Calculated properties

Crystal; Space group; System; Theory; Result
Ta9C2N7; R-3m, #166; (01-12) surface; r2SCAN; surface energy 2.7 J/m²
MgHf5N6; C2/m; (131) surface; r2SCAN; work function 1.9 eV
monoclinic LaTaO4; P2_1/c, #14; -; r2SCAN; "density 7.46 g/cm³; energy above competing phases 96 meV/atom; cohesive energy 7.30 eV/atom"
MgScCrS4; Imma; (110) surface, slab: large; the study of adsorption in HSE06 (starting from r²SCAN's structures); adsorption energy of CO by HSE06 -0.68 eV